Simulation summary

HfAgCuIn [F-43m, cubic], (110) surface, film thickness 13.8 Å by MS1 (remark: doubtful: the cells may differ in a second way, such as a distortion that only some of them made, so their differences needn't come from the stated change) → workfunction 4.2 eV
YZnSn2, film, in (100) orientation,, thickness ≈ 9 Å, In substituted for the outermost Sn by DFT (PBEsol) → workfunction 4.1 eV
Nb5Al3, film, in (101) orientation,, thickness ≈ 11 Å, Ta substituted for the outermost Nb by hybrid DFT (HSE06) → workfunction 4.4 eV
LaYS2 [R-3m, rhombohedral], (11-20) surface, film thickness 7.9 Å by rev-vdW-DF2 → workfunction 2.9 eV
AgCuAl [P21/m, monoclinic], (100) surface, film thickness 8.2 Å by DFT (PBEsol) → workfunction 4.2 eV
Y5RhPd4 [P4/mmm, tetragonal], (101) surface, film thickness 10.1 Å by vdW-DF3-opt2 → workfunction 3.8 eV
Sc5PtNi4 [P4/mmm], (110) surface, 8.9 Å film by DFT (PBEsol) → workfunction 3.6 eV
Fe6Co2N [I4/mmm, tetragonal], (101) surface, film thickness 4.1 Å by hybrid DFT (HSE06) → workfunction 4.5 eV